Computed values

Within HSE06 hybrid DFT, hexagonal ScPtZn (space group #189) is found to have a volume of 17.5 Å³ per atom. chalcopyrite CdGeP2 (biaxially strained by +0.5% in the (001) plane) was studied in SCAN+rVV10, where its energy relative to the unstrained cell equals 0.318 meV/atom and its mean in-plane stress, positive in tension equals 0.509 GPa. Ru2Ga3 (space group I4/mmm) was studied in r2SCAN-L, where its density of states within about 0.2 eV of the Fermi level equals 0.435 states/eV per atom. hexagonal HfZrTiN3 (space group #187) was studied in HSE06 hybrid DFT, where its theoretical band gap equals 0.00 eV. hexagonal NbWGe (space group #189) was studied in PET-OMAD-S (machine-learned potential), where its bulk modulus equals 218 GPa. ZrTa2Al4 (space group I4/mmm) was studied in SevenNet-0 (machine-learned potential), where its bulk modulus equals 130 GPa. Within HSEsol, monoclinic Sc6SiGe2Se3 (space group #12) is found to have a theoretical band gap of 0.00 eV. Within HSE06 hybrid DFT, tetragonal B2AsN (space group #115) (biaxially strained by +1.5% in the (001) plane) is found to have a theoretical smallest direct gap of 0.694 eV, an energy relative to the unstrained cell of 6.049 meV/atom and a mean in-plane stress, positive in tension of 6.674 GPa. Within DFT-LDA, hexagonal ScAlB4 (space group #191) (superlattice, 1/1 stacking) (remark: doubtful: it includes the strain energy of another functional's geometry) is found to have a formation energy of -0.50 eV per atom. Within r2SCAN meta-GGA, orthorhombic Mg4SnTe5 (space group #71) is found to have a theoretical smallest direct gap of 1.202 eV. Within HSE06 hybrid DFT, rhombohedral Ba2OsBiO6 (space group #148) (+1.5% [1-100] uniaxial strain, lateral dimensions fixed) (remark: not the ground state; without LO-TO splitting) is found to have a highest zone-center phonon of 741 cm⁻¹. rhombohedral NbMo3S8 (space group #160) was studied in r2SCAN+D3(BJ), where its theoretical band gap equals 0.00 eV. Within DFT (PBEsol), orthorhombic NbCu (space group #59) is found to have a volume of 14.8 Å³ per atom. In3Al2As3P2 (space group R3m) was studied in PBE0, where its theoretical band gap equals 1.96 eV. tetragonal CrNi3Zn2 (space group #123) was studied in r2SCAN meta-GGA, where its formation energy equals -0.07 eV per atom. monoclinic Ba4SbICl4 (space group #8) (under uniaxial strain of +1% in the [010] direction) was studied in r2SCAN meta-GGA (remark: without LO-TO splitting), where its highest zone-center phonon equals 187 cm⁻¹. Ca2Al2Se5 (space group P-3m1) was studied in SevenNet-l3i5+D3(BJ) (machine-learned potential), where its lowest optical phonon at the zone centre (negative if imaginary) equals 40.94 cm⁻¹. Within r2SCAN meta-GGA, hexagonal BaAuSn (space group #194) (biaxially strained by +0.75% in the (11-20) plane) is found to have a lattice constant a of 4.732 Å, a lattice constant c of 10.08 Å, a density of 7.761 g/cm³, a mean distance to the nearest neighbour of 3.043 Å, a shortest distance from Ba to its first shell of neighbours of 3.692 Å and a longest distance from Ba to its first shell of neighbours of 3.740 Å. cubic La6Al2O (space group #225) (under uniaxial strain of +1.5% in the [110] direction) was studied in HISS, where its volume equals 29.7 Å³ per atom. Within HSE06 hybrid DFT, trigonal ordered Ge0.25Si0.75 (space group #164) is found to have a theoretical band gap of 0.92 eV. Within DFT-LDA, orthorhombic ordered AlSnSe1.5S0.5 (space group #42) (-4.5% [010] uniaxial strain, lateral dimensions fixed) is found to have a theoretical band gap of 0.00 eV. cubic V6PtCd (space group #200) (at the lattice parameters of V6PtIn) was studied in r2SCAN meta-GGA (remark: doubtful: the average over energy may be far from the value at the Fermi level itself, and can even change the other way), where its density of states within about 0.2 eV of the Fermi level equals 1.269 states/eV per atom. Within r2SCAN+D3(BJ), monoclinic Sb3GaS4Te2 (space group #8) is found to have a hole mass (harmonic mean over directions) of 0.467 m_e, a shear modulus (Hill average) of 12.45 GPa, a Young's modulus (Hill average) of 32.57 GPa, a highest zone-centre vibration of the computed cell of 311.3 cm⁻¹ and a Poisson's ratio (Hill average) of 0.308. orthorhombic Ag8CuNi (space group #65) ((001)-plane biaxial strain: +3%, cell clamped out of plane) was studied in EAM (force field) (remark: without LO-TO splitting), where its highest zone-center phonon equals 176 cm⁻¹.